According to a learned potential (on structures that it relaxed and DFT didn't), zinc-blende MgSe (space group F-43m) (ion: Mg, by: vacancy, directions: 1) has a Mg vacancy migration barrier along the lowest-energy path (machine-learning potential) of 0.78 eV.
At the a learned potential (on structures that it relaxed and DFT didn't) level, MgGeP2 (space group I-42d) (ion: Mg, by: vacancy, directions: 1) shows a Mg vacancy migration barrier along the lowest-energy path (machine-learning potential) of 0.64 eV.